In-Zn-O in the amorphous phase (In:Zn at. ratio 1:5), O atom (bonded to 1 In and 3 Zn; 3.28 Å from the defect) at interstitial H (charge +1; as a hydroxyl; nearest metals Zn at 2.3 Å, Zn at 2.3 Å, Zn at 2.6 Å, Zn at 2.6 Å and Zn at 2.7 Å)
functional: DFT-r2SCAN
remark: such values missed their lab check; a learned potential made the glass
oxygen-17 quadrupolar coupling C_Q: -2.92 MHz
asymmetry parameter η of the electric field gradient tensor: 0.08

In-Zn-O in the amorphous phase (In:Zn at. ratio 1:2), O atom (bonded to 1 In and 3 Zn; to 1 In and 2 Zn without the defect; 2.84 Å from the defect) at an O vacancy holding two H (charge 0; as two H on metals; the missing O was bonded to 2 In and 1 Zn; nearest metals Zn at 1.8 Å, In at 1.9 Å, In at 2.4 Å, In at 3.1 Å and Zn at 3.6 Å)
functional: LAK on r²SCAN geometries
remark: such values missed their lab check; a learned potential made the glass
oxygen-17 quadrupolar coupling C_Q: 3.30 MHz